[rev-vdW-DF2] WMoSe2Te2 (P-6m2, #187), neutral Se-on-Te antisite defect, 24-atom host supercell, chemical potentials taken from the elemental phases: E_form = -0.81 eV
[DFT (LDA)] CdSn3O4 (Amm2), sheet, 1 layer: calculated energy gap = 1.44 eV
[revTPSS] SnGe2SiO8 (P2), neutral O vacancy (site 4 of 4), 24-atom cell: calculated largest gap near EF = 1.929 eV, calculated energy gap between occupied and unoccupied states = 1.929 eV
[DFT (LDA)] AuSn3 (P4/mmm), (110) surface, 8.4 Å film: electron work function = 4.60 eV
[DFT-PBEsol] lead(II) selenide, 2D sheet: conduction band minimum below the vacuum level = 3.30 eV
[DFT-r2SCAN] stishovite (SiO2) (P42/mnm), (001) surface, 6.7 Å film: E_surf = 3.05 J/m²; vs lab value: SiO2 (phase not stated): mean surface energy = 0.2577 J/m² (powder, filler surface in air, sum of dispersion and polar components, gravimetric wetting measurement)
[DFT-PBE] (10-10) NiAs-type titanium(II) sulfide surface, 11.3 Å thick: electron work function = 3.96 eV
[DFT (LDA)] molybdenite (molybdenum(IV) sulfide) (P63/mmc, #194), neutral Mo vacancy defect, supercell of 24 atoms (remark: doubtful: the moment doesn't fit the electron count, so bands are partly filled on this k-mesh): total magnetic moment per cell = 1.866 Bohr magnetons, highest spin moment of any atom = 0.244 Bohr magnetons
[rev-vdW-DF2] PbSi3C3Sn (R3m, #160): electronic density of states near the Fermi level (within about 0.2 eV) = 0.218 states/eV per atom
[DFT-r2SCAN] WSi2, (001) film, about 8 Å thick, with As for the outermost Si: electronic density of states near the Fermi level (within about 0.2 eV) = 0.666 states/eV per atom
[DFT-PBEsol] (11-20) GaBSb2 surface (P3m1, #156), 7.9 Å thick: mean nearest-neighbour (NN) spacing = 2.346 Å, height difference between the highest and lowest nuclei in the film = 7.077 Å, shortest interatomic distance = 2.224 Å
[PET-OMat-S (machine-learned potential)] Sn2Pb6Se5TeS2 (Pm, #6): polycrystalline shear modulus in the Voigt-Reuss-Hill approximation = 14.65 GPa, Young's modulus (Voigt–Reuss–Hill average) = 37.95 GPa, max. Γ phonon freq. (computed cell) = 179.5 cm⁻¹, mixing energy relative to Sn2Pb6Se5Te3 and Sn2Pb6Se5S3 in the Pm structure = 10.03 meV per atom
[DFT-PBE] (11-20) Li2TaNbO6 surface (R-3, #148), 10.4 Å thick (remark: doubtful: the cells may differ in a second way, such as a distortion that only some of them made, so their differences needn't come from the stated change): conduction band minimum below the vacuum level = 3.59 eV
[DFT-PBEsol] MnBi2Te4, 2D sheet: conduction band minimum below the vacuum level = 4.14 eV
[PBE+D3(BJ)] H2CdO2 (P-3m1): static relative permittivity = 7.9
[DFT (LDA)] PbNbO3 (Pm-3m, #221): cell volume per atom = 12.9 Å^3/atom